Calculated properties

formula; space group; case; theory; remark; IP [eV]; experiment
GeSb₂Se₄; R3m; two-dimensional crystal, 1-layer-thick film; rev-vdW-DF2; doubtful; 5.0; -
CuPt-ordered In₀.₅Ga₀.₅Sb; -; (112̄0) facet, 9.1 Å thick; SCAN; -; 4.7; -
quartz (SiO₂); P3₂21; (0001) facet, 7.3 Å thick; PBEsol+D3; -; 8.5; SiO2 (amorphous): ionisation energy 9.4 eV
Ga₂InAs₃; Imm2; (010) facet, 18.3 Å thick; PBE+D3; -; 4.8; -
SnGeO4; P-421m; (100) surface, 9.2 Å film; PBEsol; -; 8.0; -
Zn2SeTe; P3m1; (11-20) surface, 6.3 Å film; PBE; -; 5.7; -
In₂TlP₃; P3m1; (112̄0) facet, 6.3 Å thick; r2SCAN; -; 5.3; -
Sn₃TiS₇Se; -; two-dimensional crystal; PBE; -; 6.5; -
sylvite (KCl); -; (001) facet, 6.2 Å thick; r2SCAN; -; 6.6; KCl (Fm-3m): ionisation energy 8.72 eV (photoelectric threshold)
BiNaSe₂; Fd3̄m; (001) facet, 15.1 Å thick; PBEsol; -; 4.9; -
Al2CO; R3m; (11-20) surface, 9.7 Å film; PBE; -; 4.9; -
BiSbSe₂I₂; Pmc2₁; two-dimensional crystal, 2 monolayers; PBE; -; 6.0; -